{"compound": "amorphous In-Ga-Zn-O (In:Ga:Zn = 3:2:1)", "system": "O atom (bonded to 3 In and 1 Ga; 2.56 Å from the defect) at an O vacancy with one H 2.3 Å away (charge -1; as H on metal; the missing O was bonded to 2 In and 2 Ga; the metals nearest to the vacant site are In at 1.8 Å, Ga at 2.2 Å, In at 2.4 Å, Ga at 2.4 Å and In at 2.8 Å)", "method": "LAK on r2SCAN geometries", "remark": "such values missed their lab check; a learned potential made the glass; metals trap two of the electrons, and in HSE06 such forms are almost never as stable as charge +1", "¹⁷O quadrupole coupling constant (C_Q) [MHz]": 1.81}
{"compound": "amorphous In-Ga-Zn-O (In:Ga:Zn = 1:3:2)", "system": "O atom (bonded to 2 Ga and 1 Zn; 3.56 Å from the defect) at an O vacancy holding one H (charge +1; as H on metal; the missing O was bonded to 1 Ga and 3 Zn; nearest metals Zn at 1.9 Å, Zn at 1.9 Å, Ga at 2.4 Å, Zn at 3.0 Å and Ga at 3.4 Å)", "method": "DFT (r2SCAN)", "remark": "such values missed their lab check; a learned potential made the glass", "¹⁷O quadrupole coupling constant (C_Q) [MHz]": -4.26, "quadrupolar asymmetry parameter η_Q": 0.74}
{"compound": "amorphous In-Ga-Zn-O (In:Ga:Zn = 1:3:6)", "system": "O atom (bonded to 4 Zn; 3.49 Å from the defect) at an O vacancy with one H 2.5 Å away (charge -1; as H on metal; the missing O was bonded to 1 Ga and 2 Zn; the metals nearest to the vacant site are Zn at 1.3 Å, Ga at 1.7 Å, Ga at 2.8 Å, Zn at 2.9 Å and Zn at 3.4 Å)", "method": "LAK on r2SCAN geometries", "remark": "such values missed their lab check; a learned potential made the glass; metals trap two of the electrons, and in HSE06 such forms are almost never as stable as charge +1", "¹⁷O quadrupole coupling constant (C_Q) [MHz]": 0.76}
{"compound": "amorphous In-Ga-Zn-O (In:Ga:Zn = 2:3:1)", "system": "O atom (of a hydroxyl; neighbours Ga at 1.89 Å (which has 4 O), Ga at 1.92 Å (5 O); H at 0.972 Å; 0.97 Å from the defect) at interstitial H (charge -1; as a hydroxyl; nearest metals Ga at 2.6 Å, Ga at 2.6 Å, Ga at 2.8 Å, Ga at 3.4 Å and Zn at 3.4 Å)", "method": "LAK on r2SCAN geometries", "remark": "such values missed their lab check; a learned potential made the glass; it may ionize in a larger cell; metals trap two of the electrons, and in HSE06 such forms are almost never as stable as charge +1", "¹⁷O quadrupole coupling constant (C_Q) [MHz]": 7.83, "quadrupolar asymmetry parameter η_Q": 0.59}
{"compound": "non-crystalline Ga-Zn oxide of metal composition Ga:Zn = 1:1", "system": "O atom (neighbours Ga at 1.85 Å (which has 4 O), Ga at 1.87 Å (4 O), Zn at 2.07 Å (5 O); 2.59 Å from the defect) at interstitial H (charge -1; as H on metal; nearest metals Zn at 1.7 Å, Zn at 1.7 Å, Ga at 2.6 Å, Ga at 3.0 Å and Zn at 3.4 Å)", "method": "HSE06 on r2SCAN geometries", "remark": "such values missed their lab check; a learned potential made the glass; the structure isn't a minimum in HSE06; usually not the lowest form at this charge", "¹⁷O quadrupole coupling constant (C_Q) [MHz]": 5.72, "quadrupolar asymmetry parameter η_Q": 0.03}
{"compound": "amorphous In-Ga-Zn-O (In:Ga:Zn = 1:1:2)", "system": "O atom (bonded to 1 In, 1 Ga and 1 Zn; to 1 In, 1 Ga and 2 Zn without the defect; 3.60 Å from the defect) at an O vacancy (charge +2; the missing O was bonded to 1 Ga and 3 Zn; nearest metals Zn at 1.7 Å, Zn at 2.4 Å, Ga at 2.4 Å, Zn at 3.0 Å and Ga at 3.3 Å)", "method": "DFT (r2SCAN)", "remark": "such values missed their lab check; a learned potential made the glass; includes a lasting rearrangement of the glass", "¹⁷O quadrupole coupling constant (C_Q) [MHz]": 5.69, "quadrupolar asymmetry parameter η_Q": 0.12}
{"compound": "non-crystalline Ga-Zn oxide of metal composition Ga:Zn = 2:1", "system": "O atom (bonded to 3 Ga; 2.82 Å from the defect) at an O vacancy holding one H (charge +1; as H on metal; the missing O was bonded to 2 Ga and 1 Zn; nearest metals Ga at 1.6 Å, Zn at 2.4 Å, Ga at 2.4 Å, Ga at 3.1 Å and Ga at 3.1 Å)", "method": "HSE06 on r2SCAN geometries", "remark": "such values missed their lab check; a learned potential made the glass", "¹⁷O quadrupole coupling constant (C_Q) [MHz]": 5.88}
{"compound": "amorphous In-Ga-Zn-O (In:Ga:Zn = 1:4:1)", "system": "O atom (bonded to 1 In and 2 Ga; 3.57 Å from the defect) at an O vacancy (charge 0; the missing O was bonded to 1 In and 2 Ga; nearest metals Ga at 1.3 Å, In at 1.9 Å, Ga at 2.0 Å, Zn at 3.3 Å and Ga at 3.4 Å)", "method": "LAK on r2SCAN geometries", "remark": "such values missed their lab check; a learned potential made the glass", "¹⁷O quadrupole coupling constant (C_Q) [MHz]": 4.90}